Simulation summary

When fluorite-type terbium dihydride is calculated with r²SCAN, the electrons per atom (filled shells, Tb 5d) is 2.1, the band centre from the Fermi level (filled shells, Tb 5d) is -3.14 eV, the electrons per atom (filled shells, H 1s) is 1.2 and the band centre from the Fermi level (filled shells, H 1s) is -4.96 eV.
We ran r²SCAN on ordered Ba₀.₅Sr₁.₅Ag (space group C2/m, monoclinic) and found that its electrons per atom (filled shells, Ba 5p) is 6.0, its band centre from the Fermi level (filled shells, Ba 5p) is -14.50 eV, its electrons per atom (filled shells, Ag 4d) is 9.9 and its band centre from the Fermi level (filled shells, Ag 4d) is -5.06 eV.
We ran r²SCAN on Ti₂FeNi₉ (space group P4/mmm, tetragonal) and found that its electrons per atom (filled shells, Ti 3d) is 3.0, its band centre from the Fermi level (filled shells, Ti 3d) is -2.91 eV, its electrons per atom (filled shells, Fe 3d) is 6.5, its band centre from the Fermi level (filled shells, Fe 3d) is -3.90 eV, its electrons per atom (filled shells, Ni 3d) is 8.8 and its band centre from the Fermi level (filled shells, Ni 3d) is -2.30 eV.
When Dy2Ti2O7 (space group Fd-3m) is calculated with r²SCAN, the electrons per atom (filled shells, Dy 5d) is 1.1, the band centre from the valence band top (filled shells, Dy 5d) is -2.98 eV, the electrons per atom (filled shells, Ti 3d) is 1.9, the band centre from the valence band top (filled shells, Ti 3d) is -3.19 eV, the electrons per atom (filled shells, O 2p) is 4.9 and the band centre from the valence band top (filled shells, O 2p) is -2.24 eV.
We ran r2SCAN+rVV10 on C₇H₈N₂O (space group P2₁, monoclinic) and found that its electrons per atom (filled shells, N 2p) is 4.0 and its band centre from the valence band top (filled shells, N 2p) is -5.61 eV.
We ran r²SCAN on CeCd₂ (space group P6/mmm, hexagonal) and found that its electrons per atom (filled shells, Ce 5d) is 2.8, its band centre from the Fermi level (filled shells, Ce 5d) is -1.77 eV, its electrons per atom (filled shells, Ce 4f) is 1.2, its band centre from the Fermi level (filled shells, Ce 4f) is -0.49 eV, its electrons per atom (filled shells, Cd 4d) is 9.9 and its band centre from the Fermi level (filled shells, Cd 4d) is -9.05 eV.
When Ni(UO₂)₂(AsO₄)₂·12H₂O (space group P-1, triclinic) is calculated with r2SCAN+U+rVV10, the electrons per atom (filled shells, H 1s) is 0.4, the band centre from the valence band top (filled shells, H 1s) is -6.69 eV, the electrons per atom (filled shells, As 4s) is 0.5, the band centre from the valence band top (filled shells, As 4s) is -8.61 eV, the electrons per atom (filled shells, As 4p) is 1.1 and the band centre from the valence band top (filled shells, As 4p) is -5.03 eV.
When Mg₂Pt₅Ga (space group Pbam, orthorhombic) is calculated with r²SCAN, the electrons per atom (filled shells, Pt 5d) is 9.2, the band centre from the Fermi level (filled shells, Pt 5d) is -3.17 eV, the electrons per atom (filled shells, Ga 4s) is 1.2, the band centre from the Fermi level (filled shells, Ga 4s) is -7.50 eV, the electrons per atom (filled shells, Ga 4p) is 2.5 and the band centre from the Fermi level (filled shells, Ga 4p) is -4.14 eV.
When Mg₂Pd₃Si (space group R-3m, rhombohedral) is calculated with r²SCAN, the electrons per atom (filled shells, Pd 4d) is 9.4, the band centre from the Fermi level (filled shells, Pd 4d) is -3.57 eV, the electrons per atom (filled shells, Si 3p) is 3.1 and the band centre from the Fermi level (filled shells, Si 3p) is -3.98 eV.
When LaGa₂Al₄ (space group Cmmm, orthorhombic) is calculated with r²SCAN, the electrons per atom (filled shells, La 5d) is 2.2, the band centre from the Fermi level (filled shells, La 5d) is -2.65 eV, the electrons per atom (filled shells, La 4f) is 0.2, the band centre from the Fermi level (filled shells, La 4f) is -1.50 eV, the electrons per atom (filled shells, Ga 4s) is 1.0 and the band centre from the Fermi level (filled shells, Ga 4s) is -6.84 eV.
We ran r²SCAN on HfGaAl (space group Imma, orthorhombic) and found that its electrons per atom (filled shells, Al 3p) is 2.2 and its band centre from the Fermi level (filled shells, Al 3p) is -4.46 eV.
We ran r²SCAN on TaVIr2Si2 (space group Pm) and found that its electrons per atom (filled shells, Ta 5d) is 3.9, its band centre from the valence band top (filled shells, Ta 5d) is -2.72 eV, its electrons per atom (filled shells, V 3d) is 3.8, its band centre from the valence band top (filled shells, V 3d) is -1.73 eV, its electrons per atom (filled shells, Ir 5d) is 7.9 and its band centre from the valence band top (filled shells, Ir 5d) is -3.61 eV.
When Tl₃OsF₈ (space group P6₃mc, hexagonal) is calculated with r²SCAN, the electrons per atom (filled shells, Tl 6s) is 1.9, the band centre from the valence band top (filled shells, Tl 6s) is -2.56 eV, the electrons per atom (filled shells, Tl 6p) is 0.4, the band centre from the valence band top (filled shells, Tl 6p) is -3.17 eV, the electrons per atom (filled shells, Os 5d) is 5.0 and the band centre from the valence band top (filled shells, Os 5d) is -5.43 eV.
We ran r²SCAN on Pt2RhGa (space group Fmmm) and found that its electrons per atom (filled shells, Ga 4p) is 2.1 and its band centre from the Fermi level (filled shells, Ga 4p) is -4.48 eV.
When Cs₂RbVCl₆ (space group Fm-3m, cubic) is calculated with r2SCAN+U+rVV10, the electrons per atom (filled shells, Cs 5p) is 6.0, the band centre from the valence band top (filled shells, Cs 5p) is -7.12 eV, the electrons per atom (filled shells, Rb 4p) is 6.0, the band centre from the valence band top (filled shells, Rb 4p) is -9.37 eV, the electrons per atom (filled shells, V 3d) is 3.4 and the band centre from the valence band top (filled shells, V 3d) is -1.83 eV.
We ran r²SCAN on Ti₂Ni₉Ge (space group P4/mmm, tetragonal) and found that its electrons per atom (filled shells, Ge 4p) is 3.1 and its band centre from the Fermi level (filled shells, Ge 4p) is -5.07 eV.
When Rb₂TlPaBr₈ (space group P2/m, monoclinic) is calculated with r2SCAN+rVV10, the electrons per atom (filled shells, Pa 5f) is 1.6, the band centre from the valence band top (filled shells, Pa 5f) is -2.64 eV, the electrons per atom (filled shells, Br 4p) is 5.3 and the band centre from the valence band top (filled shells, Br 4p) is -2.43 eV.
We ran r2SCAN+rVV10 on SrCa2AsCl3 (space group P4/mmm) and found that its electrons per atom (filled shells, As 4s) is 1.7, its band centre from the valence band top (filled shells, As 4s) is -9.37 eV, its electrons per atom (filled shells, As 4p) is 5.1, its band centre from the valence band top (filled shells, As 4p) is -1.21 eV, its electrons per atom (filled shells, Cl 3p) is 5.8 and its band centre from the valence band top (filled shells, Cl 3p) is -4.56 eV.
We ran r²SCAN on NbWSi₄ (space group C2/m, monoclinic) and found that its electrons per atom (filled shells, Nb 4d) is 4.7, its band centre from the Fermi level (filled shells, Nb 4d) is -2.65 eV, its electrons per atom (filled shells, W 5d) is 5.4, its band centre from the Fermi level (filled shells, W 5d) is -2.92 eV, its electrons per atom (filled shells, Si 3p) is 2.7 and its band centre from the Fermi level (filled shells, Si 3p) is -4.23 eV.
We ran r2SCAN+U on CaMnTeO₆ (space group P-31c, trigonal) and found that its electrons per atom (filled shells, Mn 3d) is 4.8, its band centre from the valence band top (filled shells, Mn 3d) is -3.42 eV, its electrons per atom (filled shells, Te 5s) is 0.7, its band centre from the valence band top (filled shells, Te 5s) is -8.92 eV, its electrons per atom (filled shells, Te 5p) is 1.2 and its band centre from the valence band top (filled shells, Te 5p) is -5.04 eV.
When C₁₀H₁₀Cl₄CuN₂S (space group P-1, triclinic) is calculated with r2SCAN+rVV10, the electrons per atom (filled shells, N 2p) is 3.1, the band centre from the valence band top (filled shells, N 2p) is -7.05 eV, the electrons per atom (filled shells, H 1s) is 0.6, the band centre from the valence band top (filled shells, H 1s) is -6.76 eV, the electrons per atom (filled shells, Cu 3d) is 9.3 and the band centre from the valence band top (filled shells, Cu 3d) is -1.95 eV.
We ran r²SCAN on Ir3B2 (space group Fdd2) and found that its electrons per atom (filled shells, Ir 5d) is 7.8, its band centre from the Fermi level (filled shells, Ir 5d) is -3.64 eV, its electrons per atom (filled shells, B 2p) is 2.5 and its band centre from the Fermi level (filled shells, B 2p) is -5.27 eV.
We ran r²SCAN on Pt₅SnP (space group P4/mmm, tetragonal) and found that its electrons per atom (filled shells, Pt 5d) is 9.0, its band centre from the Fermi level (filled shells, Pt 5d) is -4.02 eV, its electrons per atom (filled shells, Sn 5s) is 1.4, its band centre from the Fermi level (filled shells, Sn 5s) is -8.76 eV, its electrons per atom (filled shells, Sn 5p) is 2.6 and its band centre from the Fermi level (filled shells, Sn 5p) is -5.45 eV.
When BiIn3Se6 (space group P21/m) is calculated with r2SCAN+rVV10, the electrons per atom (filled shells, Bi 6s) is 1.9, the band centre from the valence band top (filled shells, Bi 6s) is -10.08 eV, the electrons per atom (filled shells, Bi 6p) is 2.3, the electrons per atom (filled shells, In 5s) is 1.0, the band centre from the valence band top (filled shells, In 5s) is -5.54 eV and the electrons per atom (filled shells, In 5p) is 1.6.